Calculated properties

We ran MS-B86bl on triclinic ReSeTe (P-1, #2) and found that its reciprocal of the direction-averaged inverse hole effective mass is 0.596 mₑ.
When neutral interstitial hydrogen (H_i) in tetragonal Mg5Zn (P4/mmm, #123) (zinc-rich, 54 atoms/cell) is calculated with GGA-PBEsol, the defect formation energy is -0.01 eV.
When a neutral vacancy on the palladium sublattice (V_Pd) in hexagonal SrPdIn (P-6m2, #187) (supercell size: 36 atoms, reference: pure elements) is calculated with GGA-PBEsol (remark: doubtful), the defect formation energy is 1.24 eV.
When Pb substituting for Sn (next to 4 S and 2 Se) in a sheet of HfSn2S3Se3 (25% Pb) is calculated with GGA-PBEsol, the vacuum work function is 6.03 eV.
When V4Co3Os (Im-3m) is calculated with GGA-PBEsol, the compression modulus is 247 GPa.
We ran vdW-DF on orthorhombic In2Al (Fddd, #70) and found that its calculated band gap is 0.00 eV.
We ran HSE on an iron atom occupying an indium lattice site (Fe_In) in hexagonal Sc2InSe (P6_3/mmc, #194) (1 of 8 replaced) and found that its electronic density of states near the Fermi level (within about 0.4 eV) is 0.433 states/eV per atom, its near-EF spin polarization is 3.87 %, its cell spin magnetic moment is 0.365 μ_B and its maximum local spin moment is 3.042 μ_B.
We ran r²SCAN on Re substituting for Ta in L12 TaRh3 (Pm-3m) (1 in 8) and found that its lattice parameter along the a axis is 3.858 angstrom, its average nearest-neighbor distance at the 12-coordinate dopant site is 2.692 angstrom and its relative change in volume per atom is -0.451 %.
When a selenium atom occupying a gallium lattice site (Se_Ga) in zinc-blende GaN (F-43m, #216) (1 of 16 replaced) is calculated with mBEEF, the calculated largest eigenvalue gap in the neighborhood of the Fermi level is 0.906 eV and the calculated energy separation between the highest filled and lowest empty states is 0.906 eV. In experiments on undoped GaN (zincblende, F-43m), the band gap is 3.3 eV (0 K, direct).
When Sb substituting for Se in Gd5Se2O10Br3 (C2/m) (1 in 4) is calculated with HISS, the calculated largest eigenvalue gap in the neighborhood of the Fermi level is 3.599 eV, the calculated energy separation between the highest filled and lowest empty states is 1.448 eV, the cell spin magnetic moment is 71 μ_B and the maximum local spin moment is 6.934 μ_B.
When the (100) surface plane of tetragonal ordered Ga0.2Al0.8Sb (I-4m2, #119) (film thickness 6.5 Å) is calculated with r²SCAN, the surface energy σ is 0.67 J m-2.
When neutral antisite tungsten on the tin sublattice (W_Sn) (site 2 of 2) in tetragonal WPd12Sn3 (P4/mmm, #123) (32 atoms per supercell) is calculated with r²SCAN, the mean outward displacement of first-shell atoms from the defect site is -0.054 angstrom and the max. displacement of host atoms is 0.092 angstrom.
We ran SevenNet-l3i5 (machine-learned potential) on monoclinic Sr2Ta2O7 (C2/m, #12) and found that its ΔHf is -3.00 eV/atom.
When a neutral vacancy on the gallium sublattice (V_Ga) (site 3 of 3) in monoclinic In2Ga3AsSb4 (Cm, #8) (supercell size: 30 atoms, reference: pure elements) is calculated with MACE-MPA-0+D3(BJ) (machine-learned potential), the defect formation energy is 1.48 eV.
When monoclinic Sc6N5 (C2/m, #12) is calculated with vdW-DF3-opt1 (remark: doubtful: it includes the strain energy of another functional's geometry), the ΔHf is -2.06 eV/atom.
We ran PET-OMat-S (machine-learned potential) on a silicon atom occupying an arsenic lattice site (Si_As) in trigonal In2Ga4As3Sb3 (P31m, #157) (1 of 9 replaced) and found that its substitutional energy is 1.02 eV.
When a cadmium atom occupying a magnesium lattice site (Cd_Mg) (next to 1 Mg, 9 Ni, 3 Rh and 3 Y) in monoclinic Mg3YRhNi7 (Cm, #8) (1 of 9 replaced) is calculated with HSE, the substitutional energy is 0.44 eV.
We ran r²SCAN on In substituting for Al in BaSrPdAl (R3m) (1 in 7) and found that its substitutional energy is -0.24 eV.
We ran PET-OMAD-S (machine-learned potential) on a copper atom occupying a silver lattice site (Cu_Ag) in tetragonal Nb2MoRu4Ag (P4/mmm, #123) (1 of 4 replaced) and found that its substitutional energy is -0.58 eV.
We ran GGA-PBEsol on the (010) surface of Ag2SiTe3 (P21/c) (10.9 Å film) and found that its calculated lowest direct bandgap is 0.897 eV.
We ran optB88-vdW on a neutral vacancy on the oxygen sublattice (v_O) (site 5 of 6) in triclinic Bi4V2O11 (P-1, #2) (supercell size: 34 atoms, reference: pure elements) (remark: doubtful: it includes the strain energy of another functional's geometry) and found that its defect formation energy is 4.81 eV.
When Li substituting for Cu in SrCuGe (P-6m2) (1 in 8) is calculated with r²SCAN, the lattice parameter along the a axis is 4.189 angstrom, the c is 4.659 angstrom, the average nearest-neighbor distance at the 3-coordinate dopant site is 2.527 angstrom and the relative change in volume per atom is 1.284 %.
When monoclinic Pb6STe4Se (Cm, #8) is calculated with r²SCAN, the ΔE_mix vs. C2/m Pb6STe5 and C2/m Pb6SSe5 is 3.802 meV atom⁻¹.
We ran PBE0@PBE on neutral antisite indium on the gallium sublattice (In_Ga) in rhombohedral InGaMgO4 (R3m, #160) (28 atoms per supercell) and found that its calculated largest eigenvalue gap in the neighborhood of the Fermi level is 4.255 eV and its calculated energy separation between the highest filled and lowest empty states is 4.255 eV.